## GaP [F-43m], As on Ga's site at the Ga core of the perfect 60° dislocation, Burgers vector 1/2⟨110⟩, line along ⟨110⟩, glide plane (111), core structure: glide set, with a 5/7 ring and a single period, one defect per 15.4 Å of line
DFT (r2SCAN) results
distance from As to its nearest atom (at the core, charge 0): 2.29 Å
Löwdin charge of As (at the core, charge 0): 0.10 e
distance of its best site from the core's centre (charge 0): 1.0 Å
excess Voronoi volume of its best site in the clean core (charge 0): 18.7 %